Computed values

formula & system & functional & remark & result \\
\hline
interstitial N atom beneath the tetragonal MoSi₂(112) surface with Si termination & 1.2 N atoms/nm², most stable site up to 2.15 Å deep & rev-vdW-DF2 & - & maximum host-atom displacement Δr_max 0.65 Å; E_strain(host) 1.57 eV \\
the transition state for diffusion of F into the stepped Mo(321) surface & 1.8 F atoms/nm², between its most stable site on the surface and that up to 2.15 Å deep & rev-vdW-DF2 & - & maximum host-atom displacement Δr_max 0.73 Å; E_strain(host) 2.20 eV \\
O/Ru(0001) & the most weakly bound atom of an adsorbed layer of 5.2 O atoms/nm² (3 per cell), with the others left on the surface, most stable site & rev-vdW-DF2 & - & maximum displacement d_max of any host atom in response to all O in the supercell 0.03 Å; total host strain energy E_strain from all O atoms in the cell 0.08 eV \\
subsurface interstitial H under the Rh(111) surface & 1.8 H atoms/nm², most stable site 2.15 to 4.3 Å deep & rev-vdW-DF2 & - & maximum host-atom displacement Δr_max 0.05 Å; E_strain(host) 0.09 eV \\
atomic oxygen occupying a subsurface interstice of aluminum/scandium-terminated Al₃Sc(111) & 1.1 O atoms/nm², most stable site 2.15 to 4.3 Å deep & rev-vdW-DF2 & - & maximum host-atom displacement Δr_max 0.23 Å; E_strain(host) 0.33 eV \\
atomic F on the W(110) surface & 1.8 F atoms/nm², most stable site & rev-vdW-DF2 & - & maximum host-atom displacement Δr_max 0.06 Å; E_strain(host) 0.09 eV \\
atomic carbon occupying a subsurface interstice of cobalt/silicon-terminated CoSi₂(110) & 1.2 C atoms/nm², most stable site 2.15 to 4.3 Å deep & rev-vdW-DF2 & metastable, as a structure with a displaced host atom lies lower & maximum host-atom displacement Δr_max 0.75 Å; E_strain(host) 1.40 eV \\
surface-bound O atom on a slab of NiSi(111) with Ni and Si in the top layer & axes b < a < c, the most weakly bound atom of an adsorbed layer of 5.2 O atoms/nm² (4 per cell), with the others left on the surface, most stable site & rev-vdW-DF2 & the layer reconstructs the surface, and other reconstructions may be lower & maximum displacement d_max of any host atom in response to all O in the supercell 1.21 Å; total host strain energy E_strain from all O atoms in the cell 1.68 eV \\
subsurface interstitial B under the Si-terminated TaSi2(10-12) surface & 1.0 B atoms/nm², most stable site 2.15 to 4.3 Å deep & rev-vdW-DF2 & - & maximum host-atom displacement Δr_max 0.54 Å; E_strain(host) 1.26 eV \\
transition state for diffusion of O into the Al-terminated θ-CuAl2(001) surface & the most weakly bound atom of an adsorbed layer of 9.6 O atoms/nm² (7 per cell), with the others left on the surface, between its most stable site on the surface and that up to 2.15 Å deep & rev-vdW-DF2 & the layer reconstructs the surface, and other reconstructions may be lower; a whole plane shifted sideways, so it may depend on the slab's size & maximum displacement d_max of any host atom in response to all O in the supercell 1.43 Å; total host strain energy E_strain from all O atoms in the cell 2.62 eV \\
fluorine interstitial in the subsurface region of C54-TiSi₂(111) (Si-terminated) & axes a < b < c, the most weakly bound atom of an adsorbed layer of 4.4 F atoms/nm² (3 per cell), with the others left on the surface, most stable site up to 2.15 Å deep & rev-vdW-DF2 & the clean surface is partly reconstructed & maximum displacement d_max of any host atom in response to all F in the supercell 0.84 Å; total host strain energy E_strain from all F atoms in the cell 1.97 eV \\
N/Cu(111) penetration TS & 2.0 N atoms/nm², between its most stable site on the surface and that up to 2.15 Å deep & rev-vdW-DF2 & - & maximum host-atom displacement Δr_max 0.57 Å; E_strain(host) 1.04 eV \\
subsurface interstitial N under the ferromagnetic Co(0001) surface & 2.1 N atoms/nm², most stable site up to 2.15 Å deep & rev-vdW-DF2 & - & maximum host-atom displacement Δr_max 0.19 Å; E_strain(host) 0.59 eV \\
surface-bound F atom on a slab of NiAl(110) with Al and Ni in the top layer & 1.4 F atoms/nm², most stable site & rev-vdW-DF2 & has an imaginary mode, so a lower structure may lie near & maximum host-atom displacement Δr_max 0.24 Å; E_strain(host) 0.16 eV \\
Ir(111) with subsurface interstitial N & 1.7 N atoms/nm², most stable site 2.15 to 4.3 Å deep & rev-vdW-DF2 & - & maximum host-atom displacement Δr_max 0.46 Å; E_strain(host) 1.75 eV \\
the transition state for diffusion of H into the Al-terminated Al3Ta(110) surface & the most weakly bound atom of an adsorbed layer of 10.0 H atoms/nm² (7 per cell), with the others left on the surface, between its most stable site on the surface and that up to 2.15 Å deep & rev-vdW-DF2 & - & maximum displacement d_max of any host atom in response to all H in the supercell 0.63 Å; total host strain energy E_strain from all H atoms in the cell 1.01 eV \\
O/Nb(110) penetration TS & 1.6 O atoms/nm², between its most stable site up to 2.15 Å deep and that 2.15 to 4.3 Å deep & rev-vdW-DF2 & - & maximum host-atom displacement Δr_max 0.44 Å; E_strain(host) 0.97 eV \\
interstitial Cl in the subsurface of Si-terminated NiSi₂(111) & 2.0 Cl atoms/nm², most stable site up to 2.58 Å deep & rev-vdW-DF2 & a host atom moved far off its site; metastable, as a structure with a displaced host atom lies over 1 eV lower & maximum host-atom displacement Δr_max 1.29 Å; E_strain(host) 3.64 eV \\
surface-bound P atom on a slab of RhAl(110) with Al and Rh in the top layer & 1.3 P atoms/nm², most stable site & rev-vdW-DF2 & - & maximum host-atom displacement Δr_max 0.22 Å; E_strain(host) 0.27 eV \\
transition state for H diffusion into Co/Si-terminated CoSi(100) & the most weakly bound atom of an adsorbed layer of 10.3 H atoms/nm² (8 per cell), with the others left on the surface, between its most stable site on the surface and that up to 2.15 Å deep & rev-vdW-DF2 & - & maximum displacement d_max of any host atom in response to all H in the supercell 0.14 Å; total host strain energy E_strain from all H atoms in the cell 0.42 eV \\
subsurface interstitial H under the ferromagnetic Ni(111) surface & 2.1 H atoms/nm², most stable site 2.15 to 4.3 Å deep & rev-vdW-DF2 & - & maximum host-atom displacement Δr_max 0.05 Å; E_strain(host) 0.07 eV \\
atomic N on the Al-terminated RuAl(100) surface & 1.4 N atoms/nm², most stable site & rev-vdW-DF2 & - & maximum host-atom displacement Δr_max 0.31 Å; E_strain(host) 0.71 eV \\
H(ads) on the Sc-terminated (010) face of ScSi & axes c < a < b, 1.7 H atoms/nm², most stable site & rev-vdW-DF2 & - & maximum host-atom displacement Δr_max 0.22 Å; E_strain(host) 0.32 eV \\
subsurface interstitial O under the Ni-terminated δ-Ni2Si(100) surface & axes b < a < c, the most weakly bound atom of an adsorbed layer of 9.6 O atoms/nm² (5 per cell), with the others left on the surface, most stable site 2.15 to 4.3 Å deep & rev-vdW-DF2 & - & maximum displacement d_max of any host atom in response to all O in the supercell 0.44 Å; total host strain energy E_strain from all O atoms in the cell 2.71 eV \\